DFT results

compound & space group & system & method & result \\
\hline
Rh2RuAl4 & R3m, No. 160 & +2% biaxial strain in the (0001) plane & HSE06 & volume per atom 14.8 Å³/atom \\
Ni2PdCuIn2 & P3m1 & - & PBEsol & DOS within ~0.2 eV of EF 0.532 states/eV per atom \\